Formula, Symmetry, System, observed, Theory, Remark, Result
Al₂GaAs₃, Imm2, -, -, DFT (PBE), -, computed smallest direct gap 1.395 eV
AgSbS₃, C2/m, -, -, DFT (r2SCAN), -, mean distance from Sb to its 4 nearest neighbours 2.375 Å
Hg₃ZnCd₈S₂Se₁₀, P1, -, -, DFT (PBE), -, computed band gap 0.19 eV
diamond cubic Sn, -, "neutral copper in an interstitial position, 32 atoms per supercell", -, DFT (PBE), -, largest shift of a host atom 0.039 Å
Pb3Si2C, I-4m2, "(100) surface, 6.2 Å film", -, DFT (LDA), -, mean distance to the nearest neighbour 2.398 Å; distance between the film's outermost nuclei 5.380 Å; shortest distance between two atoms 1.266 Å
Al₃Rh, Pm3̄m, "(1 1 1) surface plane, 8.9 Å thick film", -, DFT (PBEsol), -, mean distance to the nearest neighbour 2.627 Å; distance between the film's outermost nuclei 6.884 Å; shortest distance between two atoms 2.581 Å
Mn₃Cd₂Te₅, R3m, "(112̄0) surface plane, 9.0 Å thick film", -, DFT (PBE), not the ground state, electron affinity 4.44 eV
zinc-blende GaP, -, "(1 1 0) surface plane, 5.8 Å thick film", "bulk GaP (zincblende, F-43m): smallest direct gap = 2.8 eV (Γ15v to Γ1c)", DFT (LDA), -, computed smallest direct gap 0.742 eV